{"formula": "tetragonal ReMnNb10", "sg": "I4/mmm", "xc": "DFT (r2SCAN)", "cell length a [Å]": 4.553, "length of lattice vector c [Å]": 19.78, "theoretical density [g/cc]": 9.479, "⟨d_NN⟩ [Å]": 2.785}